TaW2GeSi5 (C2)
functional: DFT-r2SCAN
rigidity modulus: 159 GPa
Young's modulus (Y): 383 GPa

sodium calcium nickel hydride NaCaNi₂H₆ (Fm3̄m)
functional: DFT-PBEsol
electrical resistivity of a square nanowire 8 nm wide at 300 K: 4.8 μΩ cm

Cd₄S₃Se (I4̄2m), temperature: 300, grain: 50
functional: Boltzmann equation in r2SCAN
isotropic average of the lattice thermal conductivity tensor at 300 K (Boltzmann transport, r2SCAN meta-GGA): 8.63 W m-1 K-1
worst-direction phonon thermal conductivity k_ph at 300 K (Boltzmann transport, r2SCAN): 8.58 W m-1 K-1
highest-to-lowest directional ratio of lattice thermal conductivity κ_l at 300 K obtained by solving the BTE with r2SCAN force constants: 1.01
r2SCAN Boltzmann-equation mean phonon linewidth relative to frequency at 300 K: 1.62 %
wave-like tunneling fraction of the lattice thermal conductivity at 300 K from the Boltzmann transport equation with r2SCAN: 1.33 %
r2SCAN orientationally averaged lattice thermal conductivity κ_lat for 50 nm grains at 300 K: 2.6 W m-1 K-1

GePaSb (P4/nmm)
functional: DFT-PBEsol
bulk modulus K: 100 GPa